Computed values

| Compound | Symmetry | Method | Theoretical E_g [eV] |
|---|---|---|---|
| SnHfCa2O6 | Amm2 | LAK | 3.8 |